DFT results

Within DFT-HSE06, RbAgPuSeS₂ (space group P2₁/m) is found to have a calculated least direct gap of 0.58 eV.

Rb3K3NiBr8 (space group R-3m) was studied in r2SCAN+U+rVV10, where its calculated least direct gap equals 3.17 eV.

Within DFT-r2SCAN, InThNS₂ (space group P4/nmm) is found to have a calculated least direct gap of 0.73 eV and a calculated band gap with spin-orbit coupling of 0.60 eV.

Within DFT-HSE06, CaCuScSe₃ (space group P2₁/m) is found to have a calculated least direct gap of 1.26 eV and a calculated band gap with spin-orbit coupling of 1.22 eV.

Pu₄ZrO₁₀ (space group R-3m) was studied in DFT-HSE06, where its calculated least direct gap equals 3.04 eV.

WSI (space group F-43m) was studied in DFT-HSE06, where its calculated least direct gap equals 2.01 eV, its calculated band gap with spin-orbit coupling equals 1.75 eV and its calculated least direct gap with spin-orbit coupling equals 1.86 eV.

Within GW (G₀W₀@r2SCAN), MgHg3Te4 (space group P-43m) is found to have a calculated least direct gap of 0.80 eV, a quasiparticle weight at valence top of 0.73, a quasiparticle weight at conduction bottom of 0.75, a calculated band gap with spin-orbit coupling of 0.56 eV and a calculated least direct gap with spin-orbit coupling of 0.56 eV.

Within DFT-HSE06, Sc2SnSe4 (space group Fd-3m) is found to have a calculated least direct gap of 1.33 eV, a calculated band gap with spin-orbit coupling of 1.10 eV and a calculated least direct gap with spin-orbit coupling of 1.23 eV.

KMnSnCl₅ (space group C2/c) was studied in DFT-HSE06, where its calculated least direct gap equals 4.01 eV and its calculated band gap with spin-orbit coupling equals 3.84 eV.

Within r2SCAN+U, NaBiCoF6 (space group P-31c) is found to have a calculated least direct gap of 4.02 eV and a calculated band gap with spin-orbit coupling of 3.49 eV.

Within DFT-HSE06, FeIn₂Te₄ (space group I-4) is found to have a calculated least direct gap of 1.95 eV and a calculated band gap with spin-orbit coupling of 1.60 eV.

Within DFT-HSE06, CeFe₂F₈ (space group Cm) is found to have a calculated least direct gap of 1.66 eV.